Calculated properties

crystal; symmetry; system; theory; result
ThAuAl2; Cmcm; (001) facet; DFT (r2SCAN); electron work function 4.14 eV
Ca2Fe2N3; C2/m; neutral N vacancy (V_N); DFT (r2SCAN); total magnetic moment difference (cell with one vacancy minus perfect cell) 1 μB